First-principles data

Q: What does MS-B86bl give for a two-dimensional (2D) nanosheet of Sb3AsS6 (remark: doubtful)?
A: The electron affinity χ is 4.19 eV.